Computed values

mTASK run on Sr2TaN3 (C2/c), Se substituting for N (site 1 of 4), 1 in 12 finished: total spin moment per cell = 1.001 μB, highest spin magnetic moment among all atomic sites = 0.366 μB
HSE06+D3(BJ) run on Ge3As2P (C2/m), neutral O interstitial, 36-atom cell finished: computed largest energy gap near the Fermi level = 1.172 eV, computed energy separation between the highest filled and lowest empty states = 1.172 eV
HSE06 run on CaNa2GeBr6 (R3, rhombohedral), Se atom occupying a Br lattice site (Se_Br) (site 1 of 2), on 1 of 18 sublattice sites finished: computed largest energy gap near the Fermi level = 2.847 eV, computed energy separation between the highest filled and lowest empty states = 1.065 eV, total spin moment per cell = 1 μB, highest spin magnetic moment among all atomic sites = 0.234 μB
r²SCAN run on GaZnIr (P-62m, hexagonal) finished: E_form = -0.33 eV atom⁻¹
LDA run on Ti3Mo3Ge2Si (P31m), neutral Ti-on-Ge antisite, 27-atom cell, from the pure elements (remark: doubtful: it includes the strain energy of another functional's geometry) finished: E_f = 1.68 eV
HSE06 run on Sn2TaSe6, neutral antisite Se on the Sn sublattice (Se_Sn) in a sheet, relative to the pure elements, supercell of 27 atoms (remark: doubtful: it includes the strain energy of another functional's geometry) finished: E_f = 2.10 eV
HSE06 run on CoRhZr4 (I422, tetragonal), Hf atom occupying a Zr lattice site (Hf_Zr), on 1 of 16 sublattice sites finished: density of states within about 0.4 eV of the Fermi energy = 0.790 states/eV per atom
HSE06 run on Al10CuNiMo4 (Pmmm, orthorhombic), Sn atom occupying an Al lattice site (Sn_Al) (next to 6 Al, 2 Cu and 4 Mo), on 1 of 20 sublattice sites finished: density of states within about 0.4 eV of the Fermi energy = 0.167 states/eV per atom
PET-OMat-S (machine-learned potential) run on NiPtFeMn (Imm2, orthorhombic), Li atom occupying a Ni lattice site (Li_Ni), on 1 of 8 sublattice sites finished: substitution energy = 0.32 eV
HSE06 run on GaPtSc(010) (Pnma, orthorhombic), 8.7 Å thick film finished: work function Φ = 4.41 eV
r2SCAN+rVV10 run on breyite (CaSiO3) (P-1), Sb substituting for Si (site 1 of 3), 1 in 6 finished: substitution energy = 6.88 eV
HSE06 run on ScKTe4 (P4/nbm, tetragonal) finished: mean atomic volume = 32.3 Å³/atom
HLE16 run on kyanite (Al2SiO5) (P-1, triclinic), Bi atom occupying a Si lattice site (Bi_Si) (site 1 of 2), on 1 of 4 sublattice sites finished: total spin moment per cell = 0.999 μB, highest spin magnetic moment among all atomic sites = 0.253 μB
r²SCAN run on Hf4In2BN (P-3m1) finished: E_form = -0.82 eV atom⁻¹
HISS run on InPd2Mg3(110) (P4/mmm, tetragonal), 6.6 Å thick film finished: computed bandgap = 0.00 eV
N12 run on Ga2Au8Mg (P-1, triclinic) finished: density of states within about 0.4 eV of the Fermi energy = 0.266 states/eV per atom
r2SCAN+rVV10 run on ScGeSe(100) (P4/nmm, tetragonal), 7.3 Å thick film finished: surface energy σ = 0.98 J/m^2
PET-OMat-S (machine-learned potential) run on NiTiMg (P4/nmm, tetragonal), neutral antisite Mg on the Ni sublattice (Mg_Ni), relative to the pure elements, supercell of 24 atoms finished: E_f = 1.37 eV
HSE06 run on MgCa2S3 (P-3m1, trigonal), Li atom occupying a Mg lattice site (Li_Mg), on 1 of 4 sublattice sites (remark: doubtful) finished: total spin moment per cell = 0.250 μB, highest spin magnetic moment among all atomic sites = 0.026 μB
N12-SX run on TaTi2, (10-11) slab, t ≈ 9 Å, outermost Ti atoms replaced with Zr finished: density of states within about 0.2 eV of the Fermi energy = 0.986 states/eV per atom
HSE06 run on Mo2NbTaC2 (P3m1, trigonal), neutral C vacancy (V_C) (next to 3 Mo and 3 Ta), relative to the pure elements, supercell of 24 atoms (remark: doubtful: it includes the strain energy of another functional's geometry) finished: E_f = 2.77 eV
HSE06+D3(BJ) run on Mo2Se3Te (Pm, monoclinic) (remark: doubtful: it includes the strain energy of another functional's geometry) finished: E_form = -0.54 eV atom⁻¹
r²SCAN run on FeCo3Ni3 (P63/m), (0001) surface, 10.0 Å film finished: surface energy σ = 2.26 J/m^2
HSE12 run on BiGaSr4(110) (C2/c, monoclinic), 15.1 Å thick film (remark: doubtful: a label or description may not fit the structure that was computed) finished: work function Φ = 2.44 eV
WC run on Sn6InRh4 (I-42m, tetragonal) finished: density of states within about 0.4 eV of the Fermi energy = 0.387 states/eV per atom
TPSS run on NbCa2N3 (C2/c, monoclinic) finished: E_form = -1.21 eV atom⁻¹
HSE06 run on Ba3As(11-20) (R-3m, rhombohedral), 6.9 Å thick film finished: density of states within about 0.2 eV of the Fermi energy = 0.473 states/eV per atom
PET-MAD-S 1.6 (machine-learned potential) run on Ta2ZrHfGe2 (I4mm, tetragonal), Nb atom occupying a Ta lattice site (Nb_Ta), on 1 of 10 sublattice sites finished: substitution energy = -0.20 eV
rVV10 run on Heusler Co2MnGa (Fm-3m), Zn substituting for Mn, 1 in 8 (remark: doubtful: it includes the strain energy of another functional's geometry) finished: substitution energy = 0.66 eV
GGA-PBEsol run on MgCN2 (P63/mmc), Au substituting for Mg, 1 in 18 finished: substitution energy = 5.94 eV
rVV10 run on Hf3Cu (P4/mmm), (110) surface, 11.0 Å film finished: work function Φ = 4.24 eV
r2SCAN+SOC run on Sc4AsTe4 (C2/m) (remark: doubtful: it includes the strain energy of another functional's geometry) finished: E_form = -1.49 eV atom⁻¹